DFT results

Sc5N4P (I4/m, tetragonal), +2.25% biaxial strain parallel to (001) by PET-MAD-S 1.6 (machine-learned potential) → volume 13.2 Å³/atom
scacchite (MnCl2) (R-3m, rhombohedral) by rSCAN (remark: not the ground state) → net magnetic moment 1.67 μB/atom